CH3CH(CH3)CH2CH(CH3)CH3/Ru(10-15) | rev-vdW-DF2 | longest C-C bond length in the adsorbate: 1.54 Å